Calculated properties

Crystal, Case, Method, Remark, "C 1s binding energy (referenced to the Fermi level, calibrated to one measured line) [eV]"
clean Mo(110) surface, "C atom (bonded to 2 C and S, and to Mo of the surface) of intact adsorbed PhSH, coverage 0.89 per nm²", PBEsol ΔSCF on r2SCAN+rVV10 geometries, "its lab check passed, but had no case like this; at best metastable, as a reacted form is lower", 284.88
clean Pt(111) surface, "C atom (in C8H10O2Ru; bonded to 3 H and C; one of 2 alike) of the adsorbed product of the step Ru(dmbd)(CO)3 → Ru(dmbd)(CO)2* + CO* (dmbd = 2,3-dimethylbutadiene), coverage 0.94 per nm²", r2SCAN ΔSCF on r2SCAN+rVV10 geometries, "its lab check passed, but had no case like this; the program warned about the relaxation's electronic state; the product may have lower forms", 284.11